Calculated properties

Co₂H₃ (C2/m) | r²SCAN | ρ: 6.61 g/cm3 | E_compound − E_competing phases: 148 meV/atom | atomization energy per atom: 3.15 eV atom⁻¹
Sr2YSbO6 (Fm-3m) | r2SCANh | calculated band gap: 5.5 eV